DFT results

[mBEEF] Al5Ag2Sr (Immm), neutral Sr vacancy, 32 atoms per supercell: density of electronic states g(E) within roughly 0.4 eV on either side of the Fermi level = 0.289 states/eV per atom
[DFT-r2SCAN] Co8V (I4/mmm), neutral Co vacancy (next to 11 Co and 1 V), 27 atoms per supercell (remark: doubtful): density of electronic states g(E) within roughly 0.4 eV on either side of the Fermi level = 0.784 states/eV per atom, spin polarisation near the Fermi level = -59.04 %, M_tot per cell = 33.45 μB, largest atomic spin magnetic moment = 1.833 μB
[DFT-HSE06] Zn15AlSc4Ca4 (R3m) (remark: doubtful: the average over energy may be far from the value at the Fermi level itself, and can even change the other way): density of electronic states g(E) within roughly 0.4 eV on either side of the Fermi level = 0.394 states/eV per atom
[DFT-r2SCAN] pyrite-type palladium diselenide, Mg atom occupying a Pd lattice site, on 1 of 8 sublattice sites: density of electronic states g(E) within roughly 0.4 eV on either side of the Fermi level = 0.527 states/eV per atom
[N12] Ag2InSe2S (Cc), Ga substituting for In, 1 in 6: density of electronic states g(E) within roughly 0.4 eV on either side of the Fermi level = 0.557 states/eV per atom
[optB88-vdW] Nb12MoAl3 (Pmmm): density of electronic states g(E) within roughly 0.4 eV on either side of the Fermi level = 1.003 states/eV per atom
[DFT-HSE06] Ni3ZrGe2 (P6_3/mmc), neutral Zr on the Ni site (7-fold site), 36 atoms per supercell: density of electronic states g(E) within roughly 0.4 eV on either side of the Fermi level = 0.408 states/eV per atom
[DFT-PBEsol] Cu2CaO3 (Pmmn), H atom occupying an O lattice site (4-fold site), doped with 4.17% hydrogen: density of electronic states g(E) within roughly 0.4 eV on either side of the Fermi level = 0.281 states/eV per atom
[DFT-PBEsol] A15 niobium-tin: density of electronic states g(E) within roughly 0.4 eV on either side of the Fermi level = 1.168 states/eV per atom
[DFT-r2SCAN] D03 Fe3Ga (Fm-3m) (remark: doubtful: the average over energy may be far from the value at the Fermi level itself, and can even change the other way): density of electronic states g(E) within roughly 0.4 eV on either side of the Fermi level = 0.747 states/eV per atom
[DFT-r2SCAN] Al3Ni2Pt (Pmmm): density of electronic states g(E) within roughly 0.4 eV on either side of the Fermi level = 0.400 states/eV per atom
[SG4] GaPdY2 (Fm-3m), Hf atom occupying an Y lattice site, on 1 of 16 sublattice sites: density of electronic states g(E) within roughly 0.4 eV on either side of the Fermi level = 0.667 states/eV per atom